Computed values

We ran r2SCAN meta-GGA on an O atom (bonded to 1 In, 1 Ga and 1 Zn; 2.49 Å from the defect) at an O vacancy holding two H (charge 0; as two H on metals; the missing O was bonded to 1 Ga and 2 Zn; nearest metals Zn at 1.7 Å, Ga at 2.2 Å, Zn at 2.6 Å, Zn at 3.3 Å and Ga at 3.7 Å) in amorphous InGaZnO4 with a low mass density of 5.53 g cm⁻³ (remark: not checked against measurements; a learned potential made the glass; includes a lasting rearrangement of the glass; with the core hole its sign may differ) and found that its initial-state O 1s binding-energy shift (relative to its element's mean in the defect-free film) is 0.21 eV and its initial-state O 1s binding-energy shift (relative to the same atom without the defect) is 0.33 eV.